Computed values

Sn3GeO4 in I4mm, no. 107; r2SCAN+rVV10 (remark: doubtful: the cell and its end members may not have kept one structure); energy of mixing from SnO and GeO in the P4/nmm structure: 7.028 meV/atom
SnGeO2 in P4mm, no. 99; LDA (remark: doubtful: the cell and its end members may not have kept one structure); energy of mixing from SnO and GeO in the P4/nmm structure: 12.14 meV/atom